First-principles data

r2SCAN+rVV10 run on Ag2SeO3 [P21/c], (010) surface finished: surface energy = 0.61 J/m2
r²SCAN run on Sc₂Ni₃Si(112̄2) slab [P6₃/mmc], ISPIN = 1 finished: surface energy = 2.01 J/m2
r2SCAN+rVV10 run on MgGeBi₂(111) slab [I4̄2d] finished: surface energy = 0.52 J/m2
r²SCAN run on Cs₂CdGe₄(001) slab [Fddd] finished: surface energy = 0.11 J/m2
r2SCAN+rVV10 run on Fr₄Sr₃CaBi₄(100) slab [Pm] finished: surface energy = 0.40 J/m2
r²SCAN run on wurtzite AgBr(101̄2) slab finished: surface energy = 0.15 J/m2
r²SCAN run on L21 Mn₂TiAl(111) slab finished: surface energy = 2.10 J/m2
r²SCAN run on Ti₈Fe₁₆AlSi₇(111) slab [Fm3̄m], ISPIN = 1 finished: surface energy = 3.47 J/m2
r²SCAN run on NbBeB(101̄3) slab [P6̄m2] finished: surface energy = 3.85 J/m2
r²SCAN run on Y₂Fe₁₄Co₃(112̄3) slab [R3̄m] finished: surface energy = 2.15 J/m2
r2SCAN+rVV10 run on CsIBr₂(012) slab [Pnma] finished: surface energy = 0.22 J/m2
r2SCAN+rVV10 run on PoTeSe(011̄3) slab [P3m1] finished: surface energy = 0.36 J/m2
r2SCAN+rVV10 run on BaIn2BiSb [P2/m], (110) surface finished: surface energy = 0.56 J/m2
r²SCAN run on Re₂FeB(101̄2) slab [P6₃/mmc] finished: surface energy = 2.28 J/m2
r²SCAN run on Mn₃AlC(100) slab [Pm3̄m] finished: surface energy = 1.67 J/m2
r²SCAN run on Ru₅PdGa₆(100) slab [Immm] finished: surface energy = 1.82 J/m2